According to r2SCAN on r2SCAN+rVV10 geometries, a surface Zn atom (bonded to 3 O, and to Cl of the adsorbate; 1.3 Å below the adsorbate-free surface's top heavy atom) beside the adsorbed product of the step O-SnCl3* + H2O → O-SnCl2(OH)* + HCl (earlier: SnCl4 binds at O-H and loses Cl as HCl) on hydroxylated w-ZnO(0001) with a bridging OH coverage of 5.6 nm⁻² (coverage 0.92 per nm²) (remark: the slab has an unscreened polarization field; the product may have lower forms) has a Q_Bader of Zn (ground state) of 1.24 e and a Bader charge on core-ionised Zn, counting the hole's positive charge of 1.82 e.